Calculations on cubic GaCo₂Ir [F-43m] with PBEsol (remark: without LO-TO splitting) yield a top optical phonon of 234 cm⁻¹.
With PBEsol, we obtain for a neutral Hg interstitial in RbLiHgF6 [P312] (27-atom cell) a density of states within about 0.4 eV of the Fermi level of 0.437 states/eV per atom.
With PBEsol, we obtain for F_C in tetragonal HfCrCN [P4/mmm] (1-in-8 replacement) a substitution energy of -3.0 eV.
Calculations on hexagonal GaBaGe [P-6m2] with WC (remark: doubtful: the cell and its end members may not have kept one structure) yield an energy of mixing from BaGa2 and BaGe2 in the P6/mmm structure of -69.33 meV/atom.
Calculations on As_Se in tetragonal Cu₂BeSiSe₄ [I-42m] (1-in-16 replacement) with r2SCAN yield a lattice constant a of 5.299 Å, a lattice constant c of 11.22 Å, a mean distance from the doped site to its 4 nearest neighbours of 2.296 Å and a change in volume per atom of -0.097 %.
With PBEsol, we obtain for tetragonal AuMoV₂ [P4/nmm] a calculated band gap of 0.0 eV.
Calculations on vanadium substituting for W in orthorhombic WBa₂O₅ [Pnma] (1-in-4 replacement) with M05-2X yield a calculated gap between filled and empty levels of 4.391 eV, a net spin moment of the cell of 1 μB and a largest spin moment on one atom of 0.324 μB.
Calculations on an ultrathin sheet of monoclinic CrTe₂I [C2/m] (number of layers: 2) with LDA yield a net moment of 0.8 μB per atom.